* sapphire (Al2O3), N replacing O adjacent to a Cu interstitial, charge -1, spin 1/2, about C1 symmetry, nucleus: O with 4 Al at 1.85 to 2.00 Å, 1.9 Å from the atom with the most spin: DFT-HSE06 (remark: this charge is never the stable one) Fermi contact hyperfine coupling a_iso of ¹⁷O -33.5 MHz, electron–nuclear dipolar coupling constant T for ¹⁷O (A∥ = A_iso + 2T) -2.39 MHz, ¹⁷O quadrupole coupling constant 2.48 MHz, η 0.40, Voronoi spin population of the atom 0.018 electrons, Ns↑ − Ns↓ in the atom's PAW sphere 0.003 electrons
* α-quartz SiO2(10-10) with 7.6 vicinal silanols per nm², ordered monolayer of the aminosilane C12H29NSi (O-H* + R-SiMe2(NMe2) → O-SiMe2R* + HNMe2, R = octyl), 2.55 molecules per nm², 2 per cell: optB88-vdW on rev-vdW-DF2 geometries (remark: this kind of calculation missed its lab check; such changes were mostly too negative) coating-induced vacuum level shift without band bending -1.10 eV
* wurtzite AlN (P63mc), Mg replacing Al adjacent to Sc replacing Al, charge 0, spin 1/2, about Cs symmetry, nucleus: Al with 4 N at 1.87 to 1.90 Å, 1.9 Å from the atom with the most spin: DD-PBE0 on HSE06 geometries ²⁷Al quadrupolar coupling constant 5.44 MHz, Voronoi spin population of the atom -0.006 electrons
* CoSi2 (Fm-3m), interstitial O, under 1 bar of O2, if no compound forms: PBEsol on rescaled r²SCAN geometries (remark: not checked against measurements; beyond the dilute limit, so only a formal value) log10 of the oxygen solubility (atoms per host atom) at 100 °C 9.8, log10 of the oxygen solubility (atoms per host atom) at 400 °C 3.9, log10 of the oxygen solubility (atoms per host atom) at 800 °C 1.3
* Al2O3 film on the In-terminated InP(001) substrate, P atom (bonded to 1 P at 2.16 Å and 3 In at 2.48 to 2.70 Å; bonded to the added P; 2.4 Å into the InP from the interface) at P on In's site (charge +2; 0.4 Å into the InP from the interface) in a stack: r²SCAN ΔSCF on HSE06 geometries (remark: atoms' shifts narrowly missed their lab check; one small model of the interface; includes a wider rearrangement of the stack; atoms move off their sites) P 2p CLS vs. the mean BE in the defect-free InP interior 1.18 eV
* amorphous indium-gallium oxide (1:5 In:Ga), O atom (bonded to 3 In at 2.07 to 2.09 Å), defect-free quenched configuration #3: r²SCAN with semicore states (remark: such values missed their lab check; a learned potential made the glass) ¹⁷O NMR quadrupolar coupling parameter C_Q 4.35 MHz
* In-Ga-Zn oxide (amorphous, 3:1:2 metal atomic ratio), In atom (bonded to 5 O; 3.26 Å from the defect) at an O vacancy holding one H (charge -1; as H on metal; the missing O was bonded to 1 In and 2 Zn; nearest metals Zn at 1.8 Å, Zn at 2.0 Å, In at 2.1 Å, In at 3.3 Å and Ga at 3.4 Å): DFT-r2SCAN (remark: not checked against measurements; a learned potential made the glass; it may ionize in a larger cell; metals trap two of the electrons, and in HSE06 such forms are almost never as stable as charge +1; without the cell's charged background, about 0.2 eV higher per unit of positive charge; with the core hole its sign may differ) In 1s binding energy shift without final-state effects, relative to the In average in the defect-free film 0.38 eV, initial-state In 1s core-level binding energy shift relative to the same atom in the defect-free structure -0.03 eV
* W2C (P-31m), F trapped at a vacancy of C, lowest-energy C site: PBEsol on rescaled r²SCAN geometries (remark: not checked against measurements; includes the vacancy's move to another kind of site) log10 of the vacancy concentration per host atom required to trap 50% of the F at 100 °C -0.1, log10 of the vacancy concentration per host atom required to trap 50% of the F at 400 °C -0.2, log10 of the vacancy concentration per host atom required to trap 50% of the F at 800 °C -0.2
* amorphous indium-gallium oxide (2:1 In:Ga), Ga atom (bonded to 4 O; 3.39 Å from the defect) at interstitial H (charge -1; as H on metal; nearest metals In at 1.7 Å, In at 2.7 Å, In at 2.9 Å, In at 3.3 Å and In at 3.4 Å): LAK on r²SCAN geometries (remark: such values missed their lab check; a learned potential made the glass; usually not the lowest form at this charge; includes a lasting rearrangement of the glass) ⁷¹Ga quadrupole coupling C_Q (eQV_zz/h) -16.2 MHz
* PSG with a cation fraction P/(P + Si) of 1/9 (model Si32P4O74), reaction Si-O + H2S → Si-SH + H-O of one molecule with one Si-O bond, a single 1.63 Å bond, picked for its low product energy, between the attacked Si (bound to 4 O) and the leaving O (bound to 2 Si, bond angle 137°): r²SCAN+rVV10 (remark: barely checked against measurements; the glass is a bond-switching model; probably about 0.2 eV too low, to judge by coupled cluster on molecules) E(TS) − E(free molecule) − E(empty glass) 2.71 eV, barrier to reaction from the molecule's energetically most favourable state beside the bond 3.17 eV
* Mg-Ge co-doped h-BN-like AlN (8.33% Mg, 8.33% Ge of cation sites), constrained to be planar, stress-free, Al40Mg4Ge4N48 SQS supercell, one configuration: DFT-PBEsol (remark: the same calculation in HSE06 missed its lab check) theoretical E_gap (counting any defect levels) 2.30 eV
* amorphous In-Ga-Zn oxide (In:Ga:Zn = 1:4:1), In atom (with a share of the trapped electrons; neighbours O at 2.16, 2.17, 2.24 and 2.31 Å; nearest metal Ga at 2.94 Å; 1.8 Å from the defect) at an O vacancy holding one H (charge -1; as H on metal; the missing O was bonded to 1 In and 2 Ga; nearest metals In at 1.8 Å, Ga at 1.8 Å, Ga at 2.4 Å, Ga at 3.2 Å and Ga at 3.3 Å): DFT-r2SCAN (remark: such values missed their lab check, which had only other elements; a learned potential made the glass; metals trap two of the electrons, and in HSE06 such forms are almost never as stable as charge +1; the sign means little, as η is near 1) C_Q(¹¹⁵In) 89 MHz, quadrupole asymmetry parameter η 0.93
* NbC (Fm-3m), Ir migration by the interstitial mechanism: PBEsol on r²SCAN geometries (remark: not checked against measurements; the ideal crystal is unstable in this method) migration barrier in all three dimensions 2.19 eV, solution energy at the highest saddle point, relative to bulk Ir 10.07 eV, ΔE (true interstitial − most stable form, on a host atom's site) 0.65 eV, interstitial migration energy Em along a path that never takes a substitutional site 1.54 eV
* the gas-phase abstraction Ir(Me-amd)(CO)2 + Cl → Ir(CH3NC(CH3)NCH2)(CO)2 + HCl, Me-amd: N,N'-dimethylacetamidinate: ωB97M-V//ωB97X-D3(BJ) Eckart tunnelling correction κ for the highest-energy TS at 100 °C 1, Eckart tunnelling correction κ for the highest-energy TS at 200 °C 1, Eckart tunnelling correction κ for the highest-energy TS at 300 °C 1, Eckart tunnelling correction κ for the highest-energy TS at 400 °C 1
* In-Ga-Zn oxide (amorphous, 10:1:1 metal atomic ratio), O atom (bonded to 2 In and 1 Ga at 1.81 to 2.11 Å) (the higher in coupling of 2 such), defect-free quenched configuration #5: LAK on r²SCAN geometries (remark: such values missed their lab check; a learned potential made the glass) ¹⁷O NMR quadrupolar coupling parameter C_Q 4.59 MHz
* Ga2O3 in the amorphous state, O atom (bonded to 3 Ga; 2.43 Å from the defect) at interstitial H (charge +1; as a hydroxyl; nearest metals Ga at 2.4 Å, Ga at 2.5 Å, Ga at 2.5 Å, Ga at 2.6 Å and Ga at 3.0 Å): DFT-r2SCAN (remark: not checked against measurements; a learned potential made the glass; without the cell's charged background, about 0.2 eV higher per unit of positive charge; with the core hole its sign may differ) O 1s binding energy shift without final-state effects, relative to the O average in the defect-free film -0.32 eV, initial-state O 1s core-level binding energy shift relative to the same atom in the defect-free structure 0.11 eV